Simulation summary

r2SCAN+rVV10 run on adsorbate-free Co(0001), surface Co atom (bonded to 9 Co, and to C of the adsorbate; 0.2 Å above the adsorbate-free surface's top heavy atom; one of 2 alike) beside intact adsorbed Mo(CO)6, adsorbate coverage of 1.19 per nm² (remark: at best metastable, as a reacted form is lower) finished: minimum bond distance r_min(Co–Co) = 2.45 Å, length of the longest cobalt–cobalt bond = 2.54 Å, r(Co_surf–C_ads) = 1.91 Å